derived from first-order quasi-harmonic phonons in HSE06 (with r2SCAN's k-mesh correction) run on cubic lanthanum(III) oxide (#206) finished: abs(mean αL − 17 × 10⁻⁶/K) at room temperature (HSE06) = 9.08 ppm/°C
derived from first-order quasi-harmonic phonons in HSE06 (with r2SCAN's k-mesh correction) run on GaAl2N3 (Cm) finished: abs(mean αL − 17 × 10⁻⁶/K) at room temperature (HSE06) = 13.84 ppm/°C